the gas-phase dissociative ionization e⁻ + MoO2(NMe2)2 → MoO2(NMe2) + NMe2⁺ + 2 e⁻ was studied in r2SCAN-D4//ωB97X-D3(BJ) (remark: not checked against measurements; a ground state's spin is unsure; the ion is taken intact, though it has a lower isomer), where its thermodynamic threshold energy at 0 K equals 11.88 eV.
The reaction Al* + 3 F* + HBr(g) → Al vacancy + AlF2Br(g) + HF(g) at a top Al atom (originally bonded to 4 F and 2 O) on amorphous AlOF (reconstructed surface, 1.39 nm² cell) was studied in HSE06-D3(BJ)//r2SCAN+rVV10 (remark: r2SCAN+rVV10 missed its lab check on which materials etch; one site of one small amorphous model), where its ΔE_overall per atom removed equals 5.41 eV.
Within r2SCAN + spin-orbit coupling + Boltzmann transport, half-Heusler MgNiBi (remark: the same calculation in r2SCAN missed its lab check) is found to have an electron mean free path λ at 295 K, from the ρλ product and the phonon-limited resistivity of 10.7 nm and a current-weighted average mean free path of electrons at 295 K of 11.2 nm.
Within r2SCAN + spin-orbit coupling, β1-Mg3In (relaxed using the r2SCAN functional) is found to have a product of bulk resistivity and electron mean free path for current along a, with constant mean free path of 13.2 ×10⁻¹⁶ Ω m², a resistivity–mean free path product for transport along c, constant-λ approximation of 12.9 ×10⁻¹⁶ Ω m² and a resistivity times electron mean free path (same λ for all states, from the directional mean of the conductivity) of 13.1 ×10⁻¹⁶ Ω m².
A Ga atom (bonded to 4 O; 3.02 Å from the defect) at an O vacancy (charge 0; the missing O was bonded to 2 In and 1 Ga; nearest metals Ga at 1.6 Å, In at 1.9 Å, In at 2.4 Å, Ga at 3.0 Å and Ga at 3.4 Å) in amorphous In-Ga-O with In:Ga = 1:2 was studied in r2SCAN (remark: such values missed their lab check; a learned potential made the glass), where its C_Q (e²qQ/h) of ⁷¹Ga equals -14.6 MHz and its EFG tensor asymmetry equals 0.64.
Within r2SCAN on r2SCAN+rVV10 geometries, a surface Hf atom (bonded to 6 O, and to N of the adsorbate; 1.1 Å below the adsorbate-free surface's top heavy atom) beside intact adsorbed NH3 on bare monoclinic HfO2(-111) (coverage 0.76 per nm²) is found to have a ground-state Bader charge of Hf of 2.65 e and a Q_Bader of Hf (final state, incl. core-hole charge) of 2.77 e.
P-4m2 Si3Ge with 2.08% of the Si atoms replaced by P (7.5×10²⁰ cm⁻³) (ordered alloy, periodic array of neutral dopants, site beside 4 Si, at the undoped r2SCAN lattice, site symmetry -42m, no spin-orbit coupling) was studied in r2SCAN (remark: not checked against measurements), where its calculated undoped host band gap equals 0.553 eV.
aqueous Si–N bond cleavage in Si(NHSiH3)2(NH2)-NHSiH3 (Si3N4 cluster model) by H2O with the assistance of H3PO4 (1 M etchant, 3 more waters treated explicitly, associative channel) was studied in r2SCAN-D4/SMD//B3LYP-D4 (remark: this method missed its lab check; probably overstates the barrier, as another protonated group would leave first; another path, with a much lower barrier, may be taken instead; ωB97M-V's Si-N barriers are far below those from measured etch rates), where its Gibbs free energy barrier at 25 °C (largest rise from the reactants or any preceding minimum, including off-path minima) equals 53.2 kJ mol⁻¹ and its log10 of the per-bond transition state theory rate in s⁻¹ at 25 °C in 1 M etchant equals 3.5.
Be on C's site in C (Fd-3m) (charge -2, no free-carrier scattering, 1e20 defects/cm³) was studied in HSE06 (partly with r2SCAN force constants) + T-matrix and Boltzmann transport (remark: the same calculation in r2SCAN missed its lab check on dopants that give free carriers; from a small supercell, whose images affect the defect strongly), where its lattice thermal conductivity at 300 K with a boundary scattering length of 20 nm equals 72.1 W m⁻¹ K⁻¹, its lattice thermal conductivity at 300 K with a boundary scattering length of 100 nm equals 244 W m⁻¹ K⁻¹ and its lattice thermal conductivity at 300 K with a boundary scattering length of 1000 nm equals 720 W m⁻¹ K⁻¹.
an isolated Co adatom on strained Cu(111) (in-plane ε_xx = ε_yy = −1.5%) was studied in r2SCAN+rVV10 (remark: this method missed its lab check on metal adatoms), where its adatom adsorption energy E_ads (gas-phase atom as zero, negative if bound) equals -3.128 eV.
Within r2SCAN, an O atom (bonded to 1 Ga and 3 Zn; 3.88 Å from the defect) at interstitial H (charge -1; as a hydroxyl; nearest metals Ga at 2.4 Å, Zn at 2.4 Å, Zn at 2.6 Å, Zn at 2.7 Å and Zn at 2.9 Å) in amorphous 2:1:2 indium-gallium-zinc oxide (remark: not checked against measurements; a learned potential made the glass; metals trap two of the electrons, and in HSE06 such forms are almost never as stable as charge +1; includes a lasting rearrangement of the glass; without the cell's charged background, about 0.2 eV higher per unit of positive charge; with the core hole its sign may differ) is found to have an initial-state contribution to the O 1s binding energy shift from the average over O atoms in the defect-free film of 0.51 eV and a change in the atom's initial-state O 1s binding energy on introducing the defect of -0.02 eV.
Within RPBE, Sn on Si's site in fluorite-type CoSi2 (Fm-3m) (remark: not checked against measurements) is found to have an isotropic elastic dipole (positive for lattice expansion) of 11.8 eV.
the gas-phase dissociative ionization e⁻ + Zn(OSiMe3)2 → Zn(OSiMe3) + OSiMe3⁺ (rearranged) + 2 e⁻ was studied in PBE0-D3(BJ)//ωB97X-D3(BJ) (remark: not checked against measurements), where its thermodynamic threshold energy at 0 K equals 10.30 eV.
Within r2SCAN+rVV10, Pt(MeCp)Me3 adsorbed on bare Si(100), with buckled dimers (p(2×2)) (associative (non-dissociative) adsorption at 0.85 nm⁻²) (remark: partly dissociated, with a bond stretched by over 18%; at best metastable, as a reacted form is lower in r2SCAN+rVV10) is found to have a surface deformation energy of 0.42 eV, an E_def(adsorbate) of 3.53 eV, an interaction energy between the distorted adsorbate and distorted surface of -5.73 eV and a change in nonlocal dispersion energy on adsorption of -0.51 eV.
the reaction MoCl5(NH2)(g) + e⁻ → MoCl5⁺(g) + NH2(g) + 2e⁻ was studied in r2SCAN-D4//ωB97X-D3(BJ) (remark: not checked against measurements), where its thermodynamic threshold energy at 0 K equals 10.44 eV.
Within r2SCAN, the Σ27 (552)[1-10] symmetric tilt grain boundary in bcc Ta (remark: may depend on the cell's size) is found to have a nearest-neighbor Ta-Ta distance (shortest) of 2.62 angstrom.
An H atom (of a hydroxyl; nearest O at 0.962 and 2.98 Å; its O has Zn at 2.05 Å (which has 4 O), In at 2.16 Å (5 O)) at interstitial H (charge -1; as a hydroxyl; nearest metals Zn at 2.7 Å, In at 2.8 Å, Ga at 2.8 Å, In at 3.0 Å and Zn at 3.1 Å) in low-density non-crystalline InGaZnO4 (mass density 5.24 g/cm³) was studied in HSE06 on r2SCAN geometries (remark: such values missed their lab check, which had only other elements; a learned potential made the glass; metals trap two of the electrons, and in HSE06 such forms are almost never as stable as charge +1; includes a lasting rearrangement of the glass), where its C_Q (e²qQ/h) of ²H equals 0.319 MHz and its EFG tensor asymmetry equals 0.04.
gaseous GeMeCl2⁻ (singlet, anion of: dichloro(methyl)germanium) was studied in ωB97X-D3(BJ), where its net Hirshfeld charge on the Ge atom equals 0.00 e, its Hirshfeld fragment charge of the CH3 ligand equals -0.25 e and its q_Hirshfeld per Cl atom equals -0.38 e.
Cu(HO2)3(H2O)⁻ (aq) (square planar, doublet, ligand bound by 3 O, protonated at O ×3; ligand, in any protonation state: peroxide) was studied in ωB97M-V/SMD//B3LYP-D4 with no outer waters, where its lowest Wiberg bond order from Cu to the ligand's O equals 0.26, its highest Wiberg bond order from Cu to the ligand's O equals 0.30 and its Cu–OH₂ bond order (Wiberg) equals 0.15.
Within HISS, F-doped amorphous In-Zn-O (one F_O, In:Zn = 1:2) (on a fourfold-coordinated O site with Zn neighbors at 1.88, 1.92, 1.94 and 2.12 Å in the defect-free host) (remark: a learned potential made the glass; not checked against measurements; one site in one model) is found to have a reaction energy for filling the oxygen vacancy with ½F2 (charge state 0 → +1, Fermi level at the CBM, negative if favorable) of -4.79 eV and a reaction energy for filling the oxygen vacancy with ½F2 (charge state +2 → +1, Fermi level at the CBM, negative if favorable) of -4.51 eV.
Ti on Si's site next to interstitial H in β-Si3N4 (P63/m) (charge -1, Cs symmetry, local vibrational mode: the 3rd highest of 8) was studied in r2SCAN, where its harmonic frequency equals 1378 1/cm and its harmonic vibrational frequency with one ¹⁴N atom 2.12 Å from the defect's H replaced by ¹⁵N equals 1376 1/cm.
Vanadium replacing Al in zinc blende aluminium arsenide was studied in r2SCAN, where its shortest V–As separation, defect charge +1 equals 2.44 angstrom, its distance of the V atom from the lattice site, charge +1 equals 0.06 angstrom, its shortest V–As separation, defect charge 0 equals 2.47 angstrom, its distance of the V atom from the lattice site, charge 0 equals 0.06 angstrom, its shortest V–As separation, defect charge -1 equals 2.50 angstrom and its distance of the V atom from the lattice site, charge -1 equals 0.08 angstrom.
Within DD-r2SCAN, the (P_Si–V_O) defect complex in alpha-quartz silicon(IV) oxide (P3_221, No. 154) (ground-state configuration in each charge state) (remark: its two charges lie on unlike sites or axes; not checked against measurements) is found to have a charge-state transition level (0/+) referenced to the VBM of 7.34 eV, a pressure derivative of the (+1/0) level position above the valence-band maximum of 96 meV/GPa and a d(E_C − E_T)/dp, +1/0 level of 33 meV/GPa.
One CO molecule in organosilicate glass (SiCOH) with CH3/Si = 1 (Si22C22O33H66 model) (deepest energy well in a single cell, centered 2.31 Å from the closest atom of the undisturbed matrix, with a closest contact of 2.62 Å between O and H) was studied in rev-vdW-DF2 on r2SCAN+rVV10 geometries (remark: not checked against measurements; the glass is a bond-switching model), where its solution energy E_sol (gas-phase reference, negative = bound) equals -0.20 eV.